Calculated properties

## WSr3P4 [Pbca, orthorhombic]
DFT-r2SCAN results
theoretical smallest direct gap: 1.21 eV

## Ra4NaB3N6 [Im-3m, cubic]
DFT-HSE06 results
theoretical smallest direct gap: 3.74 eV

## NbOBr2F [Imm2]
DFT-HSE06 results
theoretical smallest direct gap: 2.40 eV

## Ca5Bi6NiO12Cl6 [Pm]
DFT-HSE06 results
theoretical smallest direct gap: 3.74 eV

## MoVO5F [P1, triclinic]
r2SCAN+rVV10 results
theoretical smallest direct gap: 2.25 eV

## HfO2 [Pnma, orthorhombic]
DFT-r2SCAN results
theoretical smallest direct gap: 5.15 eV
experiment: HfO2 (phase not stated): smallest direct gap = 5.9 eV

## TiGe2N4 [P-3m1, trigonal]
DFT-r2SCAN results
theoretical smallest direct gap: 1.84 eV

## BiRuO3(OH)2 [Cc]
DFT-HSE06 results
theoretical smallest direct gap: 1.67 eV

## Nb2NaKO4 [P-3m1, trigonal]
DFT-HSE06 results
theoretical smallest direct gap: 2.34 eV
theoretical band-gap energy (incl. SOC): 2.12 eV

## HfPtTeSe6 [P3m1, trigonal]
r2SCAN+rVV10 results
theoretical smallest direct gap: 0.93 eV

## Sc3TmO6 [P-1, triclinic]
DFT-r2SCAN results
remark: 4f levels left out
theoretical smallest direct gap: 4.86 eV

## MgCa2O3 [Immm, orthorhombic]
DFT-r2SCAN results
theoretical smallest direct gap: 2.76 eV

## AlGaCuPN4 [I-4, tetragonal]
DFT-HSE06 results
theoretical smallest direct gap: 3.41 eV
theoretical band-gap energy (incl. SOC): 2.83 eV

## FeCaLiF6 [P-31c, trigonal]
DFT-HSE06 results
theoretical smallest direct gap: 5.42 eV
mass density: 3.19 g cm⁻³
energy above the lowest-energy combination of other phases: -15 meV atom⁻¹

## Rb3IrO4 [I4/mmm]
DFT-HSE06 results
theoretical smallest direct gap: 1.78 eV

## Be2C [P63mc, hexagonal]
r2SCANh results
theoretical smallest direct gap: 4.20 eV
mass density: 2.39 g cm⁻³
energy above the lowest-energy combination of other phases: 154 meV atom⁻¹
experiment: Be2C (Fm-3m): density = 2.44 g/cm³ (X-ray)